1. single Bi atom on free-standing monolayer 1H-WS2 with one S of the top layer substituted by O, at the transition state for passing through: r²SCAN+rVV10 shortest Bi-W distance 2.57 Å, deformation energy of the sheet 9.32 eV